{"compound": "GaIn₂AsSb₂", "space_group": "Imm2, #44", "system": "(010)-oriented surface, d_slab = 6.7 Å", "method": "PBE+D3", "work function φ [eV]": 4.59}
{"compound": "PtCoSi₂", "space_group": "Pmc2₁, #26", "system": "(010)-oriented surface, d_slab = 11.8 Å", "method": "DFT (LDA)", "work function φ [eV]": 4.87}